DFT results

compound	case	functional	remark	result
a-Si₃N₄ slab terminated by NH₂ (4.3 nm⁻²) and NH (4.3 nm⁻²)	MoO2Cl2 adsorbed on a full inhibitor layer of 1,2-ethanedithiol (bound by ethanedithiol + NH2* → C2H5S2* + NH3; 3.4 per nm²), in-plane cell area 1.16 nm²	transition-state theory on r2SCAN+rVV10	not checked against measurements; one patch of a glass that a learned potential made; the reference layer relaxed to a lower form; the slab has a lower form; with estimated vibrations	kB T² d ln k_des/dT for molecular desorption at 400 °C 0.63 eV; log10 A (s⁻¹), molecular desorption, 400 °C 17.8; log10 of the rate constant for non-dissociative desorption in s⁻¹ at 250 °C 11.7; log10 of the rate constant for non-dissociative desorption in s⁻¹ at 400 °C 13.1
bare ruthenium(0001)	(cyclopentadienyl)tris(dimethylamido)hafnium adsorbed on a full inhibitor layer of (dimethylamino)trimethylsilane (bound by SiMe3(NMe2) → SiC5H14N* + ½ H2; 1.9 per nm²), less one molecule per cell,, in-plane cell area 1.57 nm²	transition-state theory on optB88-vdW//r2SCAN+rVV10	not checked against measurements; with estimated vibrations	kB T² d ln k_des/dT for molecular desorption at 250 °C 1.97 eV; log10 of the rate constant for non-dissociative desorption in s⁻¹ at 150 °C 0.4; log10 of the rate constant for non-dissociative desorption in s⁻¹ at 250 °C 4.9; log10 of the rate constant for non-dissociative desorption in s⁻¹ at 350 °C 7.9
amorphous Al₂O₃ with 7.2 OH/nm²	Mo(CO)6 adsorbed on a full inhibitor layer of trichloro(propyl)silane (bound by Si(nPr)Cl3 + H* → SiC3H7Cl2* + HCl; 2.7 per nm²), less one molecule per cell,, in-plane cell area 1.11 nm²	transition-state theory on ωB97M-V//r2SCAN+rVV10	not checked against measurements; one patch of a glass that a learned potential made; the slab has a lower form; with estimated vibrations	kB T² d ln k_des/dT for molecular desorption at 250 °C 0.78 eV; log10 of the rate constant for non-dissociative desorption in s⁻¹ at 150 °C 7.1; log10 of the rate constant for non-dissociative desorption in s⁻¹ at 250 °C 8.9; log10 of the rate constant for non-dissociative desorption in s⁻¹ at 350 °C 10.1
amorphous SiO₂ with 4.1 OH/nm²	p-toluidine adsorbed, in-plane cell area 1.45 nm²	transition-state theory on ωB97M-V//r2SCAN+rVV10	not checked against measurements; one patch of a glass that a learned potential made; the slab has a lower form	kB T² d ln k_des/dT for molecular desorption at 250 °C 1.08 eV; log10 of the rate constant for non-dissociative desorption in s⁻¹ at 150 °C 5.7; log10 of the rate constant for non-dissociative desorption in s⁻¹ at 250 °C 8.2; log10 of the rate constant for non-dissociative desorption in s⁻¹ at 350 °C 9.8; log10 of the rate constant for non-dissociative desorption in s⁻¹ at 450 °C 11.0
bare tungsten(110)	methoxo(methyl)bis(methylcyclopentadienyl)hafnium adsorbed on a full inhibitor layer of butanal (bound by butanal → C4H7O* + ½ H2; 4.0 per nm²), less one molecule per cell,, in-plane cell area 1.48 nm²	transition-state theory on optB88-vdW//r2SCAN+rVV10	not checked against measurements; with estimated vibrations	kB T² d ln k_des/dT for molecular desorption at 250 °C 1.20 eV; log10 of the rate constant for non-dissociative desorption in s⁻¹ at 150 °C 4.4; log10 of the rate constant for non-dissociative desorption in s⁻¹ at 250 °C 7.2; log10 of the rate constant for non-dissociative desorption in s⁻¹ at 350 °C 9.0
amorphous HfO₂ with 6.7 OH/nm²	chlorotrimethylsilane adsorbed, in-plane cell area 1.19 nm²	transition-state theory on r2SCAN+rVV10	not checked against measurements; one patch of a glass that a learned potential made	kB T² d ln k_des/dT for molecular desorption at 250 °C 0.75 eV; log10 A (s⁻¹), molecular desorption, 250 °C 16.3; log10 of the rate constant for non-dissociative desorption in s⁻¹ at 150 °C 7.4; log10 of the rate constant for non-dissociative desorption in s⁻¹ at 250 °C 9.1; log10 of the rate constant for non-dissociative desorption in s⁻¹ at 350 °C 10.2; log10 of the rate constant for non-dissociative desorption in s⁻¹ at 450 °C 11.0